{"formula": "potassium chromium disulfide (KCrS₂)", "sg": "R-3m, #166", "case": "(11-20) slab, 3.6 Å thin film", "xc": "PBEsol", "γ_surf [J m-2]": 0.4}
{"formula": "LiZrTa intermetallic", "sg": "P6₃/mmc, #194", "case": "(10-10) slab, 4.1 Å thin film", "xc": "PET-OMat-S (machine-learned potential)", "γ_surf [J m-2]": 1.3}
{"formula": "zircon-type hafnium orthosilicate", "case": "(110) slab, 4.7 Å thin film", "xc": "PBE", "remark": "doubtful: it includes the strain energy of another functional's geometry", "γ_surf [J m-2]": 1.2}
{"formula": "palladium nickel silicide PdNiSi₂", "sg": "P2₁/m, #11", "case": "(001) slab, 17.8 Å thin film", "xc": "PET-OMat-S (machine-learned potential)", "γ_surf [J m-2]": 1.4}
{"formula": "tin(IV) sulfide (SnS₂)", "sg": "Fd-3m, #227", "case": "(001) slab, 7.9 Å thin film", "xc": "SevenNet-0 (machine-learned potential)", "γ_surf [J m-2]": 0.3}
{"formula": "tellurium (Te)", "sg": "P3₁21, #152", "case": "(0001) slab, 4.0 Å thin film", "xc": "SCAN", "γ_surf [J m-2]": 0.5}
{"formula": "CsTlClBr", "sg": "P4mm, #99", "case": "(110) slab, 6.9 Å thin film", "xc": "PBEsol", "remark": "doubtful: it includes the strain energy of another functional's geometry", "γ_surf [J m-2]": 0.1}
{"formula": "magnesium cadmium sulfide MgCdS₂", "sg": "P3m1, #156", "case": "(11-20) slab, 4.1 Å thin film", "xc": "PET-MAD-S 1.6 (machine-learned potential)", "γ_surf [J m-2]": 0.5}
{"formula": "zirconium titanium nitride ZrTiN", "sg": "Pmn2₁, #31", "case": "(100) slab, 7.8 Å thin film", "xc": "PBEsol", "remark": "doubtful: it includes the strain energy of another functional's geometry", "γ_surf [J m-2]": 2.6}
{"formula": "Cd₃SSeTe", "sg": "Imm2, #44", "case": "(100) slab, 4.4 Å thin film", "xc": "PBE", "γ_surf [J m-2]": 0.2}
{"formula": "niobium iridium silicide NbIrSi", "sg": "Pnma, #62", "case": "(100) slab, 9.6 Å thin film", "xc": "MACE-MPA-0 (machine-learned potential)", "γ_surf [J m-2]": 2.9}
{"formula": "Al₃As₂Bi", "sg": "I-4m2, #119", "case": "(100) slab, 6.2 Å thin film", "xc": "LAK", "remark": "doubtful: it includes the strain energy of another functional's geometry", "γ_surf [J m-2]": 0.7}